With r2SCAN+rVV10 with HSE06 band edges, we obtain for interstitial chlorine in ordered AlSb$_{0.75}$As$_{0.25}$ (P$\bar{4}$3m, No. 215) (chemically ordered alloy, elemental reservoirs (Δμ$_{i}$ = 0 for all species)) (remark: a lower state may be missing; not checked against measurements) a formation energy (E$_{F}$ = E$_{g}$/2) of 0.32 eV and a preferred defect charge q with the electron chemical potential at mid-gap of -1 e. With r2SCAN+rVV10, we obtain for Mg/Nb co-doped tetragonal Hf$_{0.5}$Zr$_{0.5}$O$_{2}$ (P42/nmc) with 6.25% Mg and 12.5% Nb on the cation sites (unstressed, disorder represented by a single Hf$_{13}$Zr$_{13}$Nb$_{4}$Mg$_{2}$O$_{64}$ quasirandom cell) (remark: the tetragonal cell is distorted, and is tetragonal only on average) an effective coordination number of niobium of 5.5, an average length of bonds to Nb of 1.991 Å, an effective coordination number of hafnium of 6.5, an average length of bonds to Hf of 2.127 Å, an effective coordination number of zirconium of 6.5 and an average length of bonds to Zr of 2.139 Å. With r2SCAN, we obtain for Ru replacing W at the peak of the γ-surface path for a 1/2[11$\bar{1}$] displacement on (112) in W (Im$\bar{3}$m, No. 229) (remark: not checked against measurements) a segregation energy at the site closest to the fault plane (negative = bound) of -0.977 eV. With binary-encounter-Bethe (BEB) theory on G0W0 levels//ωB97X-D3(BJ), we obtain for gaseous MoCp2(OMe) (name: bis(cyclopentadienyl)(methoxo)molybdenum) (remark: not checked against measurements) a 50 eV total electron ionisation (EI) cross-section of 35.4 Å², a 70 eV total electron ionisation (EI) cross-section of 37.0 Å², a 100 eV total electron ionisation (EI) cross-section of 35.7 Å², a 200 eV total electron ionisation (EI) cross-section of 28.1 Å², a 500 eV total electron ionisation (EI) cross-section of 16.4 Å² and a 1000 eV total electron ionisation (EI) cross-section of 9.93 Å². With PBEsol, we obtain for the band of the Si-O stretch of OH bonded to Si (mixed with the bend of OH bonded to Si; motion of the slab's own bonds; 5 modes per cell) at the reacting site before the step O-H* + Hf(MeCp)2Me(OMe) → O-Hf(MeCp)2(OMe)* + CH4 on SiO$_{2}$(101) (α-cristobalite, 4.9 single silanols/nm²) (in-plane cell area of 1.6 nm²) a mean internuclear distance r of the bonds taking part in the stretch of 1.641 Å. Calculations on substitutional tantalum on the silicon site in Pd$_{2}$Si (P$\bar{6}$2m, No. 189) (lowest-energy inequivalent site) with optB86b-vdW on r2SCAN geometries (remark: not checked against measurements) yield a solution energy of Ta relative to bulk Ta and bulk Si of 1.73 eV. With RPBE on r2SCAN+rVV10 geometries, we obtain for a shorted capacitor of wurtzite AlN (0001) between Ru(0001) electrodes (8 cation planes thick, hcp Ru strained to fit the film, abrupt single-domain model, with 1/3 N removed for each outermost cation at its top interface) (remark: not checked against measurements; a band edge may be pinned at the Fermi level; such voltages were far off in lab checks, mostly with the wrong sign) a V$_{bi}$ at D = 0 (top electron barrier minus bottom) of -1.59 V. Calculations on substitutional vanadium on the nickel site in Ni$_{2}$Si (Pnma, No. 62) (most stable of the symmetry-inequivalent sites, chemical-potential limits from the pure elements or the onset of spontaneous vacancies, other compounds neglected) with optB86b-vdW on r2SCAN geometries (remark: not checked against measurements) yield a V impurity formation energy in the Ni-rich limit, referenced to bulk V of 0.65 eV and a V impurity formation energy in the Si-rich limit, referenced to bulk V of -0.16 eV. With r2SCAN, we obtain for Fe on In's site in InAl3As4 (P-43m) (an ordered alloy) a QTAIM charge of the Fe atom with the defect in the 0 charge state of 0.87 e and a QTAIM charge of the Fe atom with the defect in the -1 charge state of 0.76 e. Calculations on a C atom (in C4H12NSi; bonded to 3 H and C; one of 2 alike) of the adsorbed product of the step O-H* + SiH2(NEt2)2 → O-SiH2(NEt2)* + HNEt2 on chlorinated α-Al$_{2}$O$_{3}$ (0001), terminal Cl at 5.1 nm⁻², bridging OH at 5.1 nm⁻² (adsorption density 0.73 nm⁻²) with r2SCAN+rVV10 (remark: the product may have lower forms) yield a minimum C–H bond length of 1.08 Å, a longest C–H bond of 1.09 Å, a d(C–C) of 1.52 Å and a perpendicular height above the outermost heavy atom of the adsorbate-free substrate of 1.5 Å. With r2SCAN+rVV10, we obtain for one Ar atom in a-La$_{2}$Si$_{2}$O$_{7}$ (at one cell's bottleneck, in a ring of 4 La, 1 Si and 5 O atoms, centred 1.68 Å from the nearest atom of the undisturbed glass, closest contact Ar to O 2.60 Å) (remark: a learned potential made the glass; bonds of the glass change; one of the path's saddles is unconfirmed, so the barrier may be too low) a jump length across the barrier of 4.2 Å, a maximum host-atom displacement between the endpoints of the migration step of 1.9 Å, an activation energy for that single hop out of the shallower well (coarser computational settings) of 0.04 eV and an E$_{m}$ of that single hop from its lower-energy site (coarser settings) of 1.58 eV. Calculations on an O atom (bonded to 1 In, 1 Ga and 2 Zn; 2.70 Å from the defect) at an O vacancy with one H 2.4 Å away (charge -1; as H on metal; the missing O was bonded to 2 In, 1 Ga and 1 Zn; the metals nearest to the vacant site are In at 1.7 Å, Ga at 1.9 Å, Zn at 2.3 Å, In at 2.6 Å and Zn at 3.4 Å) in amorphous 1:3:6 indium-gallium-zinc oxide with HSE06 on r2SCAN geometries (remark: such values missed their lab check; a learned potential made the glass; it may ionize in a larger cell; metals trap two of the electrons, and in HSE06 such forms are almost never as stable as charge +1) yield a ¹⁷O quadrupolar coupling constant C_Q of -3.14 MHz. With transition-state theory on rev-vdW-DF2//r2SCAN+rVV10, we obtain for the reaction Ga(C2H5)3(g) → Ga(C2H5)2* + C2H5* (dissociative adsorption) at the two atoms of one dimer (bare As and bare As) on clean InAs(001)-β2(2×4) (first-layer dimer, supercell area 2.96 nm²) (remark: r2SCAN+rVV10 missed its lab check on barriers) a common logarithm of the rate constant in s⁻¹ for the adsorbed reactant to cross the barrier at 400 °C of 4.9, a common logarithm of the rate constant in s⁻¹ for the adsorbed reactant to cross the barrier at 550 °C of 6.3 and a common logarithm of the rate constant in s⁻¹ for the adsorbed reactant to cross the barrier at 700 °C of 7.3. Calculations on randomly distributed Si vacancies in TiSi (Pnma, No. 62) (6.2 defects per 100 total sites or 12% of Si sites, initial moments parallel, no phonons, isotropic average, spin-up and spin-down conductivities summed) with LDA + Kubo-Greenwood on PBEsol geometries (remark: spin mixing could raise it; may be somewhat high, as the method gives the perfect crystal a resistivity too; the host has few or slow carriers, so it may be off severalfold; relaxed without spin) yield a ρ$_{0}$ of 157 micro-ohm cm and a residual electrical resistivity normalized by defect concentration of 25 μΩ cm per % of sites. Calculations on the aqueous cleavage of the Si-O bond of Si(OH)3-OAs(OH)2 (a cluster model of arsenic-doped oxide) by H3PO4 with H3O⁺ (with 3 extra water molecules treated explicitly, 1 mol L⁻¹ preassembled etchant, via an associative pathway) with r2SCAN-D4/SMD//B3LYP-D4 (remark: this method missed its lab check; a structure keeps a stray imaginary mode) yield a ΔG(separated reactants → reactant complex) at 25 °C of 5.8 kJ mol⁻¹. With r2SCAN, we obtain for Y impurity in Mo (Im$\bar{3}$m, No. 229) (remark: this method missed its lab check on differences between solutes) a Q$_{vac}$ (equilibrium, from the most stable site) of 4.18 eV. Calculations on RhCl(PF3)2(ads) on O-precovered Rh(211) with an O areal density of 7.9 × 10^14 cm⁻² (A = 1.78 nm²) with optB88-vdW//rev-vdW-DF2 (remark: the same calculation in rev-vdW-DF2 missed its lab check on clean surfaces; the surface itself rearranges; the layer rearranges into a higher form than its reference, and a lower one may exist; it may split as it lands; a bond is so stretched that an adsorbate may be little more than its pieces; an adsorbed state may be short-lived) yield a ΔE$_{ads}$ relative to the clean surface (positive = weaker adsorption) of 1.53 eV. Calculations on the gas-phase dissociative electron attachment e⁻ + Si(OH)(OEt)2 → Si(OEt)2⁻ + OH with CCSD(T)//ωB97X-D3(BJ) (remark: not checked against measurements) yield a thermochemical onset at 0 K of 3.57 eV. With r2SCAN-D4/SMD//B3LYP-D4, we obtain for the aqueous cleavage of the Si-Sb bond of SiF3-SbH2 (a cluster model of antimony-doped silicon) by F⁻ (3 further explicit waters, etchant at 1 mol/L, associative path) (remark: this method missed its lab check) a ΔG(separated reactants → reactant complex) at 25 °C of 31.7 kJ mol⁻¹, a ΔG(INT1, adduct) at 25 °C relative to separated reactants of -17.3 kJ mol⁻¹, a Gibbs free energy of TS2 (Si–O bond formation) relative to the separated reactants at 25 °C of 2.1 kJ mol⁻¹, a ΔG of the second intermediate vs. separated reactants (adduct, 25 °C) of -9.6 kJ mol⁻¹, a TS3 free energy vs. free reactants (Si-Sb bond rupture, 25 °C) of 10.1 kJ mol⁻¹ and a Gibbs energy at 25 °C of the third reaction intermediate (bond broken, new group bonded to the center) minus that of the separated reactants of -16.7 kJ mol⁻¹. With PBEsol on HSE06 geometries, we obtain for an In vacancy with added 2 H (charge -1; 2.0 Å into the amorphous In3GaZn2O8 from the interface; nearest its centre are H at 1.2 Å, H at 1.3 Å and O at 1.9 Å) in a stack of a-Al$_{2}$O$_{3}$-coated a-In$_{3}$GaZn$_{2}$O$_{8}$ (remark: atoms' shifts narrowly missed their lab check; one small model of the interface) a defect-induced O 1s core-level binding-energy shift without final-state effects, for an individual atom 1.9 Å from the defect centre of 0.43 eV, a defect-induced O 1s core-level binding-energy shift without final-state effects, for an individual atom 2.0 Å from the defect centre of 0.13 eV, a defect-induced O 1s core-level binding-energy shift without final-state effects, for an individual atom 2.3 Å from the defect centre of -0.81 eV, a defect-induced O 1s core-level binding-energy shift without final-state effects, for an individual atom 2.4 Å from the defect centre of -0.90 eV, a defect-induced O 1s core-level binding-energy shift without final-state effects, for an individual atom 2.7 Å from the defect centre of -0.90 eV and a defect-induced Zn 2p core-level binding-energy shift without final-state effects, for an individual atom 3.0 Å from the defect centre of -0.43 eV. With HSE06 on r2SCAN+rVV10 geometries, we obtain for Pca2₁ HfO$_{2}$ with 12.5% Pr on cation sites, compensated by vacancies on 3.12% of O sites (no applied stress, one quasirandom Hf$_{28}$Pr$_{4}$O$_{62}$ supercell, single-domain homogeneous reversal by way of the T phase (P4_2/nmc)) (remark: not checked against measurements; the polar phase is strongly distorted; the tetragonal structure is distorted; the reversed state isn't stable) a barrier toward the tetragonal phase of 20.6 meV per formula unit. With rev-vdW-DF2, we obtain for the PtS$_{2}$/Ga$_{2}$Te$_{3}$ heterobilayer with polar α-In$_{2}$Se$_{3}$-type Ga$_{2}$Te$_{3}$ (2×2/√3×√3 stacking, 30° rotation, mismatch taken up by the polar layer, its dipole and fourfold-coordinated side facing PtS$_{2}$) (remark: not checked against measurements; rough, as the gap is nearly or fully closed; sensitive to the choice of valence shells) an interlayer BE of 14.68 meV/Å² and a perpendicular distance between facing atomic planes of neighbouring layers of 3.430 Å. With optB88-vdW//rev-vdW-DF2, we obtain for CoH(PF$_{3}$)$_{4}$ adsorbed on the mixed cobalt/silicon-terminated (100) face of CoSi already covered with 2.6 PF$_{3}$ species per square nanometer (in-plane cell area 1.56 nm²) (remark: the same calculation in rev-vdW-DF2 missed its lab check on clean surfaces) a ΔE$_{ads}$ (negative for stable adsorption) of -1.12 eV and a ΔE$_{ads}$ relative to the clean surface (positive = weaker adsorption) of -0.17 eV. With r2SCAN, we obtain for an O atom (bonded to 4 In; 3.60 Å from the defect) at an O vacancy (charge 0; the missing O was bonded to 3 In and 1 Zn; nearest metals In at 2.0 Å, In at 2.2 Å, In at 2.5 Å, Zn at 3.3 Å and In at 3.5 Å) in a-In-Zn-O (cation ratio In:Zn = 5:1) (remark: such values missed their lab check; a learned potential made the glass; it may ionize in a larger cell) a ¹⁷O quadrupolar coupling constant C_Q of 1.89 MHz and a η$_{Q}$ of 0.71.